Calculated properties

At the HSE06 level, InLaO₄Rb₂ in P2/m, monoclinic shows an effective mass of electrons of 0.33 m0.
According to mTASK, Cd₂F₆Mg in P-31m, trigonal has an effective mass of electrons of 0.58 m0.
At the GLLB-SC level, N in P63/mmc (+2% biaxial strain in the (0001) plane) (remark: doubtful: the differences between the cells may be largely numerical noise or rounding) shows an effective mass of electrons of 2.10 m0.
According to HLE17, K3Mg2F7 in I4/mmm has an effective mass of electrons of 0.63 m0.
At the r2SCAN+D3(BJ) level, SSe₅Sn₃ in Cm, monoclinic (remark: doubtful) shows an effective mass of electrons of 0.34 m0.
At the rev-vdW-DF2 level, Ga₂O₁₁Si₄ in P-1, triclinic shows an effective mass of electrons of 0.49 m0.
According to r2SCAN+rVV10, C₆H₂Br₂N₂O in P2₁2₁2₁, orthorhombic (at 2 GPa) has an effective mass of electrons of 3.37 m0.
According to HSE06+D3, SiCl₄ (silicon tetrachloride) in I-43m, cubic (at 0.5 GPa) has an effective mass of electrons of 0.62 m0.
At the r2SCAN level, AlN in Fm-3m (-3% uniaxial strain along [110]) shows an effective mass of electrons of 0.37 m0.
According to PBEsol, FLi₃O₄S in P-43m, cubic has an effective mass of electrons of 0.69 m0.
At the HSE12 level, C₁₆H₄F₆P₂Se₂ in P-1, triclinic (at 3 GPa) shows an effective mass of electrons of 2.74 m0.
At the r2SCAN level, Sr2LiAgP2 in Pmm2 (remark: doubtful: the gap is so narrow that the bands may be inverted) shows an effective mass of electrons of 0.73 m0.
According to HSE06, AuCa₂ClO₂ in R-3m, rhombohedral (+1% biaxial strain in the (0001) plane) has an effective mass of electrons of 0.53 m0.
At the PBEsol level, AgF₆Ru in R-3, rhombohedral (+2.4% uniaxial strain along [0001]) (remark: doubtful) shows an effective mass of electrons of 1.48 m0.
According to SCAN+rVV10, Ga3AlSe3S in P3m1 has an effective mass of electrons of 0.57 m0.
According to r2SCAN, thiourea (CH4N2S) in Pnma (+2.4% uniaxial strain along [001], other dimensions held) has an effective mass of electrons of 1.39 m0.
According to HSE06, α-NiMoO4 in C2/m (+2.4% biaxial strain in the (001) plane, other dimensions held) (remark: doubtful) has an effective mass of electrons of 3.96 m0.
According to PBEsol, tetragonal scheelite bismuth vanadate (-3% uniaxial strain along [001], other dimensions held) has an effective mass of electrons of 1.02 m0.
According to TM, wolframite-type magnesium tungstate has an effective mass of electrons of 2.00 m0.
According to r2SCAN+D3(BJ), C₄MnNSe₅ in C2/c, monoclinic has an effective mass of electrons of 2.85 m0.
According to PBEsol, AlO₈TlW₂ in P-3m1, trigonal (remark: doubtful) has an effective mass of electrons of 3.05 m0.
At the r2SCAN level, SrTiAs2O8 in C2/c (on the lattice of SrTiP2O8) shows an effective mass of electrons of 1.70 m0.
At the r2SCAN level, Br₆SbTl₃ in Fm-3m, cubic shows an effective mass of electrons of 0.18 m0.
At the SCAN+rVV10 level, AgSe₂Y in C2/m, monoclinic (+3% biaxial strain in the (100) plane, other dimensions held) shows an effective mass of electrons of 0.23 m0.